Computed values

compound; space group; system; theory; remark; defect formation energy [eV]
SrCaAuAl; Amm2, no. 38; neutral interstitial Ca (Ca_i), 24-atom supercell, elemental reference states; LDA; doubtful: it includes the strain energy of another functional's geometry; 0.98
ZrNi4Ag; F-43m, no. 216; neutral Zr monovacancy (V_Zr), 24-atom supercell, elemental reference states; vdW-DF-C09; doubtful: it includes the strain energy of another functional's geometry; 5.91
Sn3Si4; C2/m, no. 12; neutral interstitial Sn (Sn_i), 42-atom simulation cell, Si-rich chemical potentials; r2SCAN+SOC; doubtful: it includes the strain energy of another functional's geometry; 3.10
AuSbS2; P-1, no. 2; neutral Sb on the S site (Sb_S) (2-fold site), 32-atom supercell, elemental reference states; r²SCAN; doubtful: it includes the strain energy of another functional's geometry; 1.72
Ca2MgZn3; P63/mmc; neutral Mg vacancy, 36-atom cell, from the pure elements; SOGGA11; doubtful: it includes the strain energy of another functional's geometry; 0.80
NbV4In; F-43m, no. 216; neutral vanadium on the In site, 24-atom supercell, elemental reference states; r²SCAN; -; -0.02
TiWCoPt; Pmmm, no. 47; neutral Ti monovacancy (V_Ti), 32-atom supercell, elemental reference states; N12; doubtful: it includes the strain energy of another functional's geometry; 3.57
YPtSi2; P21/m, no. 11; neutral Pt on the Si site (Pt_Si) (3-fold site), 32-atom supercell, elemental reference states; r2SCAN+SOC; -; -0.92
Ta2IrAl3; P63/mmc, no. 194; neutral Ir monovacancy (V_Ir), 36-atom supercell, elemental reference states; r²SCAN; -; 3.53
Mg2MnNi3; P63/mmc; neutral Mn-on-Ni antisite, 36-atom cell, from the pure elements; r²SCAN; -; 0.79
SrMg9Pd3; P-1; neutral Pd vacancy (next to 10 Mg), 26-atom cell, from the pure elements; PET-OMat-S (machine-learned potential); -; 2.20
Hf6ZrC3N4; C2/m, no. 12; neutral Hf monovacancy (V_Hf) (next to 6 C), 42-atom supercell, elemental reference states; GGA-PBEsol; -; 8.90